## In₂MnF₄ (indium manganese fluoride) [I4/mmm]
r2SCAN results
formation enthalpy: -2.19 eV atom⁻¹

## In₂GaAlP₄ (indium gallium aluminum phosphide) [R3m]
r2SCAN results
formation enthalpy: -0.47 eV atom⁻¹

## ScYAlN₃ (scandium yttrium aluminum nitride) [P3m1]
PBE results
formation enthalpy: -1.44 eV atom⁻¹

## GeSc2Se2Te2 [Imm2]
PET-OMAD-S (machine-learned potential) results
formation enthalpy: -0.99 eV atom⁻¹

## PbSiGe2 [R3m]
LDA+SOC results
remark: doubtful: it includes the strain energy of another functional's geometry
formation enthalpy: 0.24 eV atom⁻¹

## YSc2In2N5 [R-3m]
PBEsol results
formation enthalpy: -1.12 eV atom⁻¹

## HfZrRe₂Si₂ (hafnium zirconium rhenium silicide) [Amm2]
SevenNet-0 (machine-learned potential) results
formation enthalpy: -0.77 eV atom⁻¹

## Sc6GaN7 [R-3m]
PBE results
formation enthalpy: -1.64 eV atom⁻¹